## O vacancy with added S near the amorphous HfO2/amorphous In2O3 interface, 2.4 Å into the amorphous In2O3 from interface 1
DFT-r2SCAN results
remark: one site in one model; a lower structure may be missing; the passivant doesn't stay bonded at the defect; a nearby site is lower; a lower state of another sort isn't counted; includes a wider rearrangement of the stack; not checked against measurements
passivation ΔE (exothermic negative) for atom exchange with orthorhombic S8, Fermi level at mid-gap in amorphous In2O3: -2.01 eV
ΔE for passivation by H2S with H2 released, negative if exothermic, EF at mid-gap of a-In2O3: -1.73 eV